## rhombohedral BiGaO3 (R3c, rhombohedral)
DFT (r2SCAN) results
low-frequency dielectric constant: 38.0

## orthorhombic KTaB2O6 (Pna21, orthorhombic)
r²SCAN+rVV10 results
low-frequency dielectric constant: 12.4

## cubic Ra2SmTaO6 (Fm-3m, cubic)
DFT (r2SCAN) results
low-frequency dielectric constant: 42.5

## tetragonal CsTlMoO4 (I-4, tetragonal)
DFT (r2SCAN) results
low-frequency dielectric constant: 9.4

## cubic Cu4SiS4 (Pa-3, cubic)
DFT (r2SCAN) results
low-frequency dielectric constant: 9.6

## triclinic La2AsO4(N3) (P-1, triclinic)
r²SCAN+rVV10 results
low-frequency dielectric constant: 11.5

## monoclinic FeP4 (P21/c, monoclinic)
DFT (r2SCAN) results
low-frequency dielectric constant: 21.7

## Cs2Li2HfTe4 (C2/m)
DFT (r2SCAN) results
low-frequency dielectric constant: 21.7